intermetallic CoPtNi in P4/nmm, no. 129 by optB86b-vdW -> density of electronic states g(E) within roughly 0.4 eV on either side of the Fermi level 1.290 states/eV per atom, spin polarisation in the vicinity of the Fermi level -52.01 %, maximum atom-resolved spin moment 1.748 μB
Ge5C in I-4m2, no. 119, neutral H at an interstitial site, 30-atom supercell by PBE -> density of electronic states g(E) within roughly 0.4 eV on either side of the Fermi level 0.162 states/eV per atom
Nb2Sn2S5Se3 in Cm, no. 8 by LDA (remark: doubtful: the average over energy may be far from the value at the Fermi level itself, and can even change the other way) -> density of electronic states g(E) within roughly 0.4 eV on either side of the Fermi level 0.377 states/eV per atom
Pd in Fm-3m by r2SCAN (remark: doubtful) -> density of electronic states g(E) within roughly 0.4 eV on either side of the Fermi level 1.522 states/eV per atom
rock-salt HfN by PBE -> density of electronic states g(E) within roughly 0.4 eV on either side of the Fermi level 0.306 states/eV per atom
MoReS2Se2 in P1 by r2SCAN (remark: doubtful: the cell's symmetry or starting geometry may have kept it from a lower structure) -> density of electronic states g(E) within roughly 0.4 eV on either side of the Fermi level 0.389 states/eV per atom
D023 HfAl3, Nb substitutional on Hf, x_Nb = 25% by RPBE -> density of electronic states g(E) within roughly 0.4 eV on either side of the Fermi level 0.320 states/eV per atom
fluorite-type NbH2 by LDA -> density of electronic states g(E) within roughly 0.4 eV on either side of the Fermi level 0.358 states/eV per atom
scandium cobalt boride (ScCo3B2) in P6/mmm, no. 191, C substitutional on B, x_C = 16.7% by PBEsol -> density of electronic states g(E) within roughly 0.4 eV on either side of the Fermi level 0.539 states/eV per atom
nickel oxide (NiO) in Fm-3m, no. 225, Sb substitutional on Ni, 1 of 16 replaced by PBEsol (remark: not the ground state) -> density of electronic states g(E) within roughly 0.4 eV on either side of the Fermi level 0.738 states/eV per atom, spin polarisation in the vicinity of the Fermi level -36.69 %, total magnetization of the cell 23.5 μB, maximum atom-resolved spin moment 1.336 μB
TiGeSi in F222, Al substituting for Ge, 1 in 12 by r2SCAN+D3(BJ)-ATM -> density of electronic states g(E) within roughly 0.4 eV on either side of the Fermi level 0.369 states/eV per atom
hafnium titanium nitride (HfTi2N3) in P-3m1, no. 164, Nb substitutional on Hf, 1 of 4 replaced by PBE -> density of electronic states g(E) within roughly 0.4 eV on either side of the Fermi level 0.391 states/eV per atom
Y3Hf3CoHg2 in Amm2 by PBE -> density of electronic states g(E) within roughly 0.4 eV on either side of the Fermi level 1.131 states/eV per atom
hafnium zirconium titanium nitride (HfZr2Ti2N5) in R3m, no. 160, S substitutional on N (next to 3 Hf and 3 Ti), x_S = 20% by PW91 -> density of electronic states g(E) within roughly 0.4 eV on either side of the Fermi level 0.442 states/eV per atom
nickel iridium silicide (NiIrSi2) in Pmn2_1, no. 31, Cu substitutional on Ir, x_Cu = 12.5% by PBEsol -> density of electronic states g(E) within roughly 0.4 eV on either side of the Fermi level 0.223 states/eV per atom
niobium tungsten molybdenum sulfide (NbW2MoS8) in P3m1, no. 156 by GFN1-xTB (tight binding) -> density of electronic states g(E) within roughly 0.4 eV on either side of the Fermi level 0.249 states/eV per atom
silver subfluoride (Ag2F) in P-3m1 by PBEsol -> density of electronic states g(E) within roughly 0.4 eV on either side of the Fermi level 0.116 states/eV per atom
intermetallic MgAg3 in Cmmm, no. 65, Zn substitutional on Mg, 1 of 8 replaced by PBE -> density of electronic states g(E) within roughly 0.4 eV on either side of the Fermi level 0.281 states/eV per atom
ordered TiS1.5Se0.5 in P3m1, no. 156 by GFN1-xTB (tight binding) (remark: doubtful: it relaxed to a cell whose proportions differ from the given one's by over 8%) -> density of electronic states g(E) within roughly 0.4 eV on either side of the Fermi level 0.773 states/eV per atom
pseudobrookite-type Ti3O5 by PBE -> density of electronic states g(E) within roughly 0.4 eV on either side of the Fermi level 0.514 states/eV per atom, spin polarisation in the vicinity of the Fermi level 51.13 %, maximum atom-resolved spin moment 0.597 μB
Ag5Pb2O6 in P-31m, In substituting for Pb, 1 in 4 by r2SCAN -> density of electronic states g(E) within roughly 0.4 eV on either side of the Fermi level 0.060 states/eV per atom
hafnium zirconium titanium nitride (HfZr4TiN6) in Cm, no. 8 by r2SCAN -> density of electronic states g(E) within roughly 0.4 eV on either side of the Fermi level 0.282 states/eV per atom
ordered Sn0.125Ge0.875 in P-43m, no. 215, neutral Sn monovacancy, 32-atom supercell by vdW-DF-cx -> density of electronic states g(E) within roughly 0.4 eV on either side of the Fermi level 0.255 states/eV per atom
epsilon-ZrH2 in I4/mmm, neutral H interstitial, 24-atom cell by PBEsol -> density of electronic states g(E) within roughly 0.4 eV on either side of the Fermi level 0.236 states/eV per atom